{"compound": "HfSe2Te2Zr", "space_group": "P2/m, No. 10", "method": "PBE+D3(BJ)", "average DOS within approximately ±0.2 eV of the Fermi level [states/eV per atom]": 0.220}